First-principles data

| Compound | Symmetry | System | measured | Method | Remark | Result |
|---|---|---|---|---|---|---|
| Rb$_2$GaF$_5$ | P4/mmm, #123 | - | - | DFT-HSE06 | doubtful | hole mass (harmonic mean over directions) 5.517 m_e |
| B20 CoSi | P213 | +3% uniaxial strain along [111], other dimensions held | - | DFT-r2SCAN | - | lowest optical phonon at the zone centre (negative if imaginary) 184.4 cm⁻¹ |
| WZnAl$_2$ | I-4m2, #119 | biaxially strained by +2% in the (001) plane | - | DFT-HSE06 | - | lowest optical phonon at the zone centre (negative if imaginary) 141.2 cm⁻¹ |
| Ba$_2$AuAs | R-3m, #166 | - | - | DFT-PBEsol | - | shear modulus (Hill average) 13.59 GPa; Young's modulus (Hill average) 35.09 GPa; energy relative to the Fm-3m structure 93.18 meV/atom; Poisson's ratio (Hill average) 0.291; longitudinal speed of sound in a polycrystal 2.697 km/s |
| LaTe2 | C2/m | +0.75% uniaxial strain along [100] | unstrained LaTe2 (Fe2As structure, P4/nmm): density = 6.82 g/cm³ | DFT-r2SCAN | - | lattice constant a 9.216 Å; lattice constant b 5.794 Å; lattice constant c 8.548 Å; density 5.828 g/cm³; mean distance to the nearest neighbour 3.118 Å; shortest distance from Te to its first shell of neighbours 2.858 Å |
| CaLaNi | Cmcm, #63 | - | - | DFT-PBEsol | - | elastic Debye temperature 176.1 K |
| Hf$_2$ZrNbN$_4$ | P3m1, #156 | - | - | PBEsol+DMFT | - | largest lasting moment of a d shell in the paramagnet 0.054 μB; largest instantaneous moment of a d shell 1.580 μB; mass enhancement of the quasiparticles 1.016 |
| CuAuAl2S4 | I-4 | - | - | DFT-PBEsol | doubtful: the cell and its end members may not have kept one structure | energy of mixing from CuAlS2 and AuAlS2 in the I-42d structure 1.599 meV/atom |
| LiBaBi | P6$_3$/mmc, #194 | with the lattice vectors of LiBaSb | - | DFT-PBEsol | - | theoretical smallest direct gap 0.557 eV |
| Ag$_2$ZnSiSSe$_3$ | Cm, #8 | biaxially strained by -1.6% in the (100) plane | - | PET-OMAD-S (machine-learned potential) | - | lowest optical phonon at the zone centre (negative if imaginary) 42.38 cm⁻¹ |
| CsKSe | P4$_2$/mmc, #131 | with the lattice vectors of CsKS | - | DFT-PBEsol | - | theoretical band gap 1.63 eV |
| BeZnCd$_2$S$_2$Se$_2$ | Pm, #6 | - | - | DFT-PBEsol | - | volume 21.8 Å³/atom |
| Ga$_2$AlB$_2$P$_5$ | Cm, #8 | - | - | MACE-MPA-0 (machine-learned potential) | - | volume 16.8 Å³/atom |
| NbPtZn | P-6m2 | - | - | DFT-r2SCAN | - | volume 15.4 Å³/atom |
| AgBi3S6 | P-1 | +0.8% uniaxial strain along [010] | - | optPBE-vdW | - | volume 25.5 Å³/atom |
| InAl3N2P2 | P3m1 | - | - | HISS | - | mean electron effective mass 0.23 m_e |
| Mg4YSc3Ir2 | Amm2 | -1.5% biaxial strain in the (010) plane | - | MS-B86bl | - | volume 21.7 Å³/atom |
| barium monoselenide | R3m, #160 | with the lattice vectors of BaTe | unstrained BaSe (cubic): band gap = 3.6 eV (70 K, direct) | SCAN+rVV10 | - | theoretical band gap 2.52 eV |
| K$_3$YNb$_2$O$_8$ | P-3m1, #164 | - | - | DFT-r2SCAN | - | hole mass (harmonic mean over directions) 3.246 m_e |
| AuCu$_4$Sn | F-43m, #216 | - | - | PET-MAD-S 1.6 (machine-learned potential) | - | longitudinal speed of sound in a polycrystal 3.830 km/s; transverse speed of sound in a polycrystal 1.809 km/s; elastic Debye temperature 250.5 K |
| Ir2CoAl4 | R-3m | - | - | DFT-PBEsol | - | formation energy -0.73 eV/atom |
| Mg4VSbAs6 | Cm | - | - | WC | doubtful: it includes the strain energy of another functional's geometry | formation energy -0.17 eV/atom |
| Cu$_2$AlInSeSTe$_2$ | P1, #1 | - | - | mTASK | doubtful: the run may have ended in a false, metastable or unconverged electronic or spin state | mean electron effective mass 0.29 m_e |
| BaNi | P6$_3$/mmc, #194 | with the lattice vectors of BaPt | - | optB86b-vdW | - | net magnetic moment 0.00 μB/atom |
| Y$_3$Zn$_2$Ga | P4/mmm, #123 | - | - | PET-OMat-S (machine-learned potential) | - | bulk modulus 58 GPa |
| Bi2VSbO8 | I-4 | at 20 GPa | - | DFT-HSE06 | - | theoretical smallest direct gap 3.243 eV |
| CdAlNO | Pmc2$_1$, #26 | - | - | AM05 | - | hole mass (harmonic mean over directions) 1.042 m_e |
| CoNiGa$_2$ | P4/mmm, #123 | - | - | DFT-PBEsol | - | net magnetic moment 0.15 μB/atom |
| Na2In2SiGe3O12 | P1 | - | - | SevenNet-0 (machine-learned potential) | - | lowest optical phonon at the zone centre (negative if imaginary) 77.29 cm⁻¹ |
| LaAlWO6 | P312 | - | - | DFT-PBEsol | without LO-TO splitting | highest zone-center phonon frequency 804 cm-1 |
| Cu2Ag5 | C2/m | on the lattice of Pt2Ag5 | - | DFT-HSE06 | - | density of states within about 0.2 eV of the Fermi level 0.228 states/eV per atom |
| CaIrPtSi$_2$ | I-4m2, #119 | - | - | DFT-r2SCAN | without LO-TO splitting | highest zone-center phonon frequency 465 cm-1 |